When C₂H₄ on CH₃C/Ir(111) at a precoverage of 3.9 CH₃C/nm² (1.03 nm² cell) is calculated with rev-vdW-DF2 (remark: this method missed its lab check on clean surfaces), the E_ad (negative = bound) is -1.14 eV and the weakening of adsorption relative to the clean surface (positive if weaker) is 0.25 eV.
When an In atom (bonded to 6 O at 2.09 to 2.47 Å) in amorphous In-Ga-Zn-O (In:Ga:Zn = 5:1:3) (defect-free, quenched sample 2) is calculated with r2SCAN with semicore states (remark: such values missed their lab check, which had only other elements; a learned potential made the glass), the indium-115 quadrupolar coupling C_Q is -185 MHz.